Computed values

Hf on Al's site next to Hf on Al's site in α-Al2O3 (R-3c) (charge 0, spin 1, about Ci symmetry, nucleus: Al with 6 O at 1.83 to 1.99 Å, 2.9 Å from the atom with the most spin, mean of 2 alike) was studied in r²SCAN on HSE06 geometries (remark: the ground state is unsure; the isotropic part lacks core polarization), where its isotropic ²⁷Al HFCC equals 4.32 MHz and its ²⁷Al dipolar hyperfine coupling b (A∥ = a_iso + 2b) equals 0.36 MHz. W on Hf's site in HfZrO4 (Pc) (polar orthorhombic phase, Hf and Zr in alternate (001) planes, charge +1, spin 1/2, about C1 symmetry, nucleus: Zr with 7 O at 2.02 to 2.27 Å, 3.42 Å from the atom with the most spin) was studied in HSE06 (remark: not checked against measurements; the sign means little, as η is near 1), where its ⁹¹Zr quadrupole coupling constant CQ equals 24.8 MHz and its quadrupole asymmetry parameter equals 0.98. Within GGA-PBEsol, an isolated Ge adatom on Al(100) (remark: the same calculation in r2SCAN+rVV10 missed its lab check on barriers) is found to have an activation energy for adatom hopping along the easiest direction of 0.790 eV and an E_exch, barrier for swapping with a top-layer atom of 0.621 eV. An In atom (bonded to 6 O at 2.14 to 2.26 Å) in a-InZnO (In:Zn = 2:1) (quenched, defect-free, sample ID 4) was studied in r²SCAN (remark: such values missed their lab check, which had only other elements; a learned potential made the glass), where its QCC C_Q for In-115 equals 114 MHz and its η (EFG) equals 0.86. CH3CO adsorbed on Al-terminated NiAl(100) was studied in rev-vdW-DF2, where its Bader charge on the adsorbate (net) equals -2.25 e, its adsorbate-induced work function change, one adsorbate per 1.0 nm² equals -0.09 eV and its highest harmonic vibrational frequency of the adsorbate equals 2981 cm^-1. The reaction O-Si(OEt)3* + O → O-Si(OEt)2(OCHMe)* + OH (hydrogen abstraction by a radical; following O-H* + Si(OEt)4 → O-Si(OEt)3* + EtOH; the grafted Si is bonded to one O of the surface) on α-cristobalite SiO₂(101) surface with 4.9 single silanol groups/nm² (1.63 nm² surface cell) was studied in HSE06-D3(BJ)//r²SCAN+rVV10 (remark: not checked against measurements), where its reaction energy from separated reactants to separated products equals -0.22 eV, its energy change on going from infinitely separated reactants to surface-bound products, before any desorb equals -0.42 eV and its desorption energy of the gas-phase product equals 0.20 eV. An In atom (bonded to 4 O at 2.06 to 2.17 Å; 2.6 Å from the defect's centre; 3.0 Å into the amorphous In2O3 from the interface) at an O vacancy with 2 N in place of 2 O beside it (charge +2; 0.6 Å into the amorphous In2O3 from the interface) in a stack of bilayer of a-HfO₂ on top of a-In₂O₃ was studied in PBEsol ΔSCF on HSE06 geometries (remark: atoms' shifts narrowly missed their lab check; one small model of the interface; includes a wider rearrangement of the stack), where its In 3d core-level shift (CLS) referenced to the same atom in the defect-free cell equals 0.70 eV, its contribution of initial-state effects to the indium 3d XPS shift compared with the same atom without the defect equals 0.75 eV and its final-state relaxation contribution to the In 3d BE shift vs. the same atom with no defect equals -0.05 eV. Within ωB97M-V//ωB97X-D3(BJ), the gas-phase dissociative ionization e⁻ + GaCl2(hfac) → GaCl2⁺ + hfac + 2 e⁻ (hfac: hexafluoroacetylacetonato) (remark: not checked against measurements) is found to have a 0 K thermochemical threshold energy of 12.49 eV.